Simulation summary

Calculations on a surface Rh atom (bonded to H and 9 Rh; level with the adsorbate-free surface's top heavy atom; one of 6 alike) beside reacted AsH3 (split into As (on Rh) and 3 × H (on Rh)) on bare Rh(111) (coverage 1.01 per nm²) with r²SCAN on r²SCAN+rVV10 geometries (remark: other products may be lower) yield a ground-state q_Bader(Rh) of 0.00 e and a Rh Bader charge (core-hole state, incl. hole charge) of -0.12 e. Calculations on one Rh atom on defective free-standing monolayer 1H-MoS₂ (a single V_S in the upper face) under 6% biaxial tension (adsorbed state for incidence from below) with r²SCAN+rVV10 yield an atoms-in-molecules (AIM) charge on Rh of -0.07 e, a μ_Rh (Hirshfeld) of 0.02 Bohr magnetons, a spin moment of the whole cell (N↑ − N↓) of 1 Bohr magnetons, a closest Rh–S distance of 2.21 Å and a closest Rh–Mo distance of 2.61 Å.